Computed values

Task: estimate the PBE result for the (11-20) surface of trigonal ZnGeN2 [No. 156] (9.5 Å film) (remark: doubtful: it includes the strain energy of another functional's geometry).
Answer: surface energy 1.03 J m-2

Q: What does AM05 give for the (10-10) surface of Mg2Sn [P-62m] (19.4 Å film) (remark: doubtful: it includes the strain energy of another functional's geometry)?
A: The surface energy is 0.66 J m-2.

Task: estimate the PBEsol result for the (100) surface of monoclinic intermetallic CoCu [No. 12] (16.2 Å film).
Answer: surface energy 2.04 J m-2

Q: What does r2SCAN+rVV10 give for the (100) surface of tetragonal lanthanum palladium antimonide LaPd2Sb2 [No. 129] (7.0 Å film) (remark: doubtful: it includes the strain energy of another functional's geometry)?
A: The surface energy is 1.03 J m-2.

Q: What does LDA (VWN) give for the (110) surface of rock salt KH (7.9 Å film) (remark: doubtful: it includes the strain energy of another functional's geometry)?
A: The surface energy is 0.38 J m-2.

Q: What does PBE+D3 give for the (0001) surface of β-Si3N4 [P63/m] (5.8 Å film) (remark: doubtful: it includes the strain energy of another functional's geometry)?
A: The surface energy is 2.84 J m-2.
In experiments on Si3N4 (phase not stated), the mean surface energy is 1.8 J/m² (clean powder).

Task: estimate the PBE result for the (11-20) surface of rhombohedral lutetium scandium nickel antimonide LuScNi2Sb2 [No. 160] (6.5 Å film) (remark: doubtful: it includes the strain energy of another functional's geometry).
Answer: surface energy 1.32 J m-2

Q: What does PET-MAD-S 1.6 (machine-learned potential) give for the (10-10) surface of LiCu2Sn [P63/mmc] (3.6 Å film)?
A: The surface energy is 1.41 J m-2.